First-principles data

A Si substitutional on S in Ge₄SeS₃ in P1̄ (chemically ordered alloy, 2i site, 3 Ge neighbors, mean bond length 2.44 Å) was studied in DD-RSH-CAM (remark: this charge state isn't settled), where its dNN(Si–Ge) at q = 0 equals 2.45 Å, its displacement of Si from the lattice site in charge state 0 equals 0.65 Å, its dNN(Si–Ge) at q = -2 equals 2.46 Å and its displacement of Si from the lattice site in charge state -2 equals 0.11 Å.